DFT (r2SCAN) predicts that tungsten arsenide (W$_2$As$_3$) (C2/m) has a formation energy from the elements of -0.10 eV per atom.
DFT (PBE) predicts that rhodium lead phosphide (Rh$_6$PbP$_4$) (P$\bar{6}$m2) has a formation energy from the elements of -0.58 eV per atom.